Simulation summary

Cobalt substituting for zirconium in rocksalt ZrN (Fm-3m) was studied in DFT-PBEsol (remark: not checked against measurements), where its V_rel equals -3.7 Å³, its on-site magnetic moment of the solute equals 2.0 μ_B, its defect-induced change in total magnetic moment equals 2.3 μ_B, its dE_f/dε for biaxial strain in the (001) plane, tension positive equals 101 meV/% and its formation energy change per unit tensile strain under [100] uniaxial stress equals 43 meV/%.

Within PBEsol on HSE06 geometries, an yttrium–tin defect pair (Y_{Hf}–Sn_{Hf}) in m-HfO₂ (charge 0, spin 1/2, about C1 symmetry, nucleus: Y with 7 O at 2.15 to 2.39 Å, part of the defect, 4.5 Å from the atom with the most spin) (remark: the isotropic part lacks core polarization) is found to have an isotropic HFCC of ⁸⁹Y of -8.64 MHz and an A_dip(⁸⁹Y) (A∥ = A_iso + 2A_dip) of -2.93 MHz.